First-principles data

Formula; Space group; System; experiment; Functional; Result
sphalerite-type cadmium telluride; -; -; electron mass 0.096 m_e (zincblende, 298 K); r2SCAN meta-GGA; CBM effective mass 0.09 m_e
CrSi2; P6422; +2.4% uniaxial strain along [0001]; -; PET-MAD-S 1.6 (machine-learned potential); lowest zone-center optical phonon frequency (negative if imaginary) 211.1 cm⁻¹
Zr2CN; R-3m; -0.5% biaxial strain in the (0001) plane; -; DFT (PBEsol); "cell length a 3.247 angstrom; unit-cell edge length c 16.05 angstrom; crystal density 7.085 g/cm³; mean nearest-neighbour distance 2.300 angstrom; shortest N nearest-neighbour distance 2.309 angstrom; longest center-to-vertex distance in the N coordination polyhedron 2.309 angstrom"
InGaPAs; P3m1; -3% uniaxial strain along [0001]; -; GW (G₀W₀@PBE); calculated minimum direct band gap 0.578 eV
ZrRbCsF6; P3m1; -; -; r2SCAN meta-GGA; calculated energy band gap 7.9 eV
SiSn; P3m1; +1% biaxial strain in the (11-20) plane; -; DFT (PBE); atomic volume 28 Å³ per atom
rock-salt cadmium oxide; -; -; -; DFT (PBE); max. Γ phonon freq. (computed cell) 414.1 cm⁻¹
KCO2; Pbam; +3% shear strain between [010] and [001]; -; HSE06 hybrid DFT; calculated minimum direct band gap 4.478 eV